the electron-induced cleavage of a free ReO3(NH2) molecule into neutral ReO3, the NH2⁺ fragment ion and 2 outgoing electrons was studied in CCSD(T)//ωB97X-D3(BJ) (remark: not checked against measurements; some of this molecule's thresholds have a large triples correction), where its Eth (thermochemical, 0 K) equals 15.07 eV.

the gas-phase dissociative ionization e⁻ + MoCpMe2 → MoMe2⁺ + Cp + 2 e⁻ was studied in r2SCAN-D4//ωB97X-D3(BJ) (remark: not checked against measurements; a ground state's spin is unsure), where its Eth (thermochemical, 0 K) equals 10.55 eV.

the gas-phase dissociative electron attachment e⁻ + 4-MeOC6H4NH2 → C6H6N (SMILES Nc1cc[c]cc1) + OCH3⁻ (parent molecule: 4-methoxyaniline) was studied in PBE0-D3(BJ)//ωB97X-D3(BJ) (remark: not checked against measurements), where its Eth (thermochemical, 0 K) equals 2.77 eV.

Within B2GP-PLYP-D3(BJ)//ωB97X-D3(BJ), the gas-phase ion-pair formation e⁻ + BMe3(NCMe) → BMe2(NCMe)⁺ + CH3⁻ + e⁻ (NCMe: acetonitrile) (remark: not checked against measurements) is found to have an Eth (thermochemical, 0 K) of 8.33 eV.

Within B2GP-PLYP-D3(BJ)//ωB97X-D3(BJ), the gas-phase dissociative electron attachment e⁻ + CF3CF2CHF2 → CHF2CFCF3 + F⁻ (parent molecule: 1,1,1,2,2,3,3-heptafluoropropane) (remark: not checked against measurements) is found to have an Eth (thermochemical, 0 K) of 1.52 eV.

the gas-phase ion-pair formation e⁻ + NMe3 → CH2NMe2⁺ + H⁻ + e⁻ (parent molecule: trimethylamine) was studied in CCSD(T)//ωB97X-D3(BJ) (remark: not checked against measurements), where its Eth (thermochemical, 0 K) equals 8.66 eV.

Within r2SCAN-D4//ωB97X-D3(BJ), the gas-phase EI fragmentation ZnH2 + e⁻ → [ZnH]⁺ + H + 2e⁻ (remark: not checked against measurements) is found to have an Eth (thermochemical, 0 K) of 11.38 eV.

the gas-phase ion-pair formation e⁻ + BH(NH2) → BH⁺ + NH2⁻ + e⁻ was studied in B2GP-PLYP-D3(BJ)//ωB97X-D3(BJ) (remark: not checked against measurements), where its Eth (thermochemical, 0 K) equals 13.99 eV.